WF₆ adsorbed on OH-terminated 4H-SiC(0001), with one OH on each top Si atom (coverage 1.02 × 10¹⁴ cm⁻², molecular state) was studied in ωB97M-V//r2SCAN+rVV10 (remark: not checked against measurements; an idealized termination), where its adsorbate binding energy Eb (more negative = stronger binding) equals -0.30 eV.

Within rev-vdW-DF2, HCOOH adsorbed on Ru(0001) already carrying 11.8 O adatoms per square nanometre (slab cell with a surface area of 1.02 nm²) (remark: this method missed its lab check on clean surfaces) is found to have an adsorption energy ΔE_ads (exothermic negative) of -0.62 eV and a shift in adsorption energy vs. the clean surface (positive if weaker) of 0.22 eV.